| compound | space group | system | functional | remark | E_form [eV] |
|---|---|---|---|---|---|
| orthorhombic Co7Ge | Pmm2 | neutral vacancy on the Co sublattice (site 1 of 5), 32-atom host supercell, Ge-rich regime | r²SCAN | - | 1.87 |
| Sr2MoAlO6 | Fm-3m | neutral O vacancy, 40-atom cell, from the pure elements | TM | doubtful: it includes the strain energy of another functional's geometry | 5.68 |
| tetragonal La2RuIrP2O2 | P-4m2 | neutral vacancy on the Ir sublattice, pure-element reservoirs, 32-atom supercell | PBEsol | - | 2.11 |
| cubic CaYAgCu | F-43m | neutral antisite Ag on the Ca sublattice, pure-element reservoirs, 32-atom supercell | r2SCAN+SOC | - | 0.70 |
| cubic ZrAuCu4 | F-43m | neutral antisite Au on the Cu sublattice, pure-element reservoirs, 24-atom supercell | r2SCAN+SOC | - | 0.07 |
| NbMoAlC | P63mc | neutral Al-on-Nb antisite, 32-atom cell, from the pure elements | r2SCAN+SOC | doubtful: it includes the strain energy of another functional's geometry | 1.54 |
| tetragonal YGe2TaO8 | I-4 | neutral Li in an interstitial position, pure-element reservoirs, 24-atom supercell | MACE-MPA-0+D3(BJ) (machine-learned potential) | - | -1.08 |
| tetragonal ordered In0.5Ga0.5P | P-4m2 | neutral vacancy on the P sublattice (site 4 of 4), pure-element reservoirs, 32-atom supercell | r²SCAN | doubtful: the cell, or its vacuum, may be too small for this result | 3.42 |
| Sn2Ge3SSe4 | Cm | neutral Ge vacancy (site 3 of 3), 30-atom cell, from the pure elements | r²SCAN | doubtful: it relaxed to a cell whose proportions differ from the given one's by over 8% | 0.23 |
| MnAu5Cu2 | Pbam | neutral Mn-on-Au antisite (site 2 of 3), 32-atom cell, from the pure elements | SevenNet-l3i5 (machine-learned potential) | - | 0.40 |
| monoclinic In4Al4As3Sb5 | Cm | neutral antisite Sb on the As sublattice (site 1 of 2), pure-element reservoirs, 32-atom supercell | r2SCAN+SOC | doubtful: it includes the strain energy of another functional's geometry | 0.51 |
| palladium selenite (PdSeO3) | - | neutral vacancy on the Pd sublattice in a sheet, pure-element reservoirs, 40-atom supercell | MACE-MPA-0 (machine-learned potential) | doubtful: it relaxed to a cell whose proportions differ from the given one's by over 8% | 1.58 |
| trigonal NbCoTe2 | P3m1 | neutral antisite Co on the Nb sublattice, pure-element reservoirs, 36-atom supercell | r²SCAN | doubtful: it includes the strain energy of another functional's geometry | 2.01 |
| cubic Zr3InB | Pm-3m | neutral vacancy on the Zr sublattice, pure-element reservoirs, 35-atom supercell | BEEF-vdW | doubtful: it includes the strain energy of another functional's geometry | 3.35 |
| Zr6InAl | Pm-3 | neutral Al-on-In antisite, 32-atom cell, from the pure elements | SevenNet-l3i5 (machine-learned potential) | - | -0.30 |
| tetragonal Pd12InSb3 | P4/mmm | neutral antisite In on the Pd sublattice (site 3 of 5), pure-element reservoirs, 32-atom supercell | MACE-MPA-0 (machine-learned potential) | - | 0.75 |
| Sn2Si6C7Ge | Cm | neutral Sn-on-Si antisite (site 4 of 6), 32-atom cell, from the pure elements | r²SCAN | - | 2.06 |
| monoclinic Li4NbFe3O12 | P2 | neutral vacancy on the Fe sublattice (site 2 of 3), pure-element reservoirs, 40-atom supercell | r2SCAN+rVV10 | not the ground state; doubtful: it includes the strain energy of another functional's geometry | 10.11 |
| triclinic platinum digermanide (PtGe2) | P-1 | neutral vacancy on the Pt sublattice, 36-atom host supercell, Ge-rich regime | r2SCAN+SOC | doubtful: it includes the strain energy of another functional's geometry | 2.06 |
| rhombohedral barium manganite (BaMnO3) | R3m | neutral vacancy on the O sublattice (site 1 of 3), pure-element reservoirs, 30-atom supercell | PBEsol | - | 3.59 |
| trigonal WMo2AlN4 | P3m1 | neutral H in an interstitial position, pure-element reservoirs, 32-atom supercell | optPBE-vdW | doubtful: it includes the strain energy of another functional's geometry | -0.28 |
| hexagonal Ba3SnN | P63/mmc | neutral vacancy on the N sublattice, pure-element reservoirs, 30-atom supercell | HSE06 | doubtful: it includes the strain energy of another functional's geometry | -0.45 |
| monoclinic Li3AlGa2O6 | C2/m | neutral vacancy on the Li sublattice (site 2 of 2), pure-element reservoirs, 36-atom supercell | PBEsol | - | 4.94 |
| Ti2Hf3C3N2 | R3m | neutral C vacancy (site 3 of 3), 40-atom cell, from the pure elements | BEEF-vdW | doubtful: it includes the strain energy of another functional's geometry | 1.56 |
| Sb8Te3 | C2/m | neutral Sb vacancy (site 2 of 4), 33-atom cell, Sb-rich | r2SCAN+D3(BJ) | - | 1.68 |
| orthorhombic Rb2GeAs2 | Ibam | neutral vacancy on the Rb sublattice, pure-element reservoirs, 30-atom supercell | MACE-MPA-0 (machine-learned potential) | - | 1.14 |
| cubic lanthanum polonide (LaPo) | Fm-3m | neutral vacancy on the Po sublattice, 32-atom host supercell, Po-rich regime | PBEsol | - | 3.50 |
| orthorhombic Ca4Al3Si | Pmm2 | neutral H in an interstitial position, pure-element reservoirs, 32-atom supercell | r²SCAN | - | -0.55 |
| orthorhombic RuCuO4 | Pnc2 | neutral vacancy on the O sublattice (next to 2 Cu and 1 Ru), pure-element reservoirs, 24-atom supercell | r2SCAN+rVV10 | - | 1.67 |
| tetragonal ZrTa2Ir9 | P4/mmm | neutral vacancy on the Ta sublattice, pure-element reservoirs, 24-atom supercell | r²SCAN | - | 5.75 |
| tetragonal Sc4Ru3Pd | P4/mmm | neutral vacancy on the Ru sublattice (site 2 of 3), pure-element reservoirs, 32-atom supercell | OFR2 | doubtful: it includes the strain energy of another functional's geometry | 0.92 |
| ZrSSe | P2/m | neutral Zr vacancy (next to 2 S and 4 Se), 24-atom cell, from the pure elements | rVV10 | - | 6.73 |